DFT results

## tetragonal CsCaP (space group P4/nmm, #129)
BEEF-vdW results
Debye temperature (elastic): 193.6 K

## monoclinic Ta4CN3 (space group Pm, #6)
DFT (PBEsol) results
Debye temperature (elastic): 375.0 K

## orthorhombic cadmium diphosphide
r2SCAN meta-GGA results
Debye temperature (elastic): 315.6 K

## Pd2Pt2Al (space group C2/m)
HSE06 hybrid DFT results
Debye temperature (elastic): 230.5 K

## CaYCuSi (space group F-43m)
DFT (PBEsol) results
Debye temperature (elastic): 357.6 K

## PbHfO3 (space group P21/m)
DFT (PBEsol) results
Debye temperature (elastic): 308.1 K

## orthorhombic ordered AlAs0.25P0.75 (space group Amm2, #38)
PET-OMat-S+D3(BJ) (machine-learned potential) results
Debye temperature (elastic): 485.8 K

## CaPbTe2 (space group R-3m)
r2SCAN meta-GGA results
Debye temperature (elastic): 204.3 K

## Cd3Zn3S4Se2 (space group P3m1)
DFT (PBEsol) results
Debye temperature (elastic): 248.8 K

## monoclinic AgInZrSe3 (space group P21/m, #11)
PET-MAD-S 1.6 (machine-learned potential) results
Debye temperature (elastic): 169.9 K

## triclinic Al6N2P2SbAs (space group P1, #1)
DFT (PBEsol) results
Debye temperature (elastic): 466.6 K

## marcasite-type nickel diantimonide
r2SCAN meta-GGA results
Debye temperature (elastic): 299.8 K

## trigonal GaAlWO6 (space group P-31c, #163)
DFT (PBEsol) results
Debye temperature (elastic): 583.7 K

## trigonal BeZnSeTe (space group P3m1, #156)
DFT (PBEsol) results
Debye temperature (elastic): 299.1 K

## monoclinic K6Ag2IBr3 (space group C2, #5)
DFT (PBEsol) results
Debye temperature (elastic): 141.9 K

## SrAlInSnO6 (space group R3)
SevenNet-l3i5 (machine-learned potential) results
Debye temperature (elastic): 455.7 K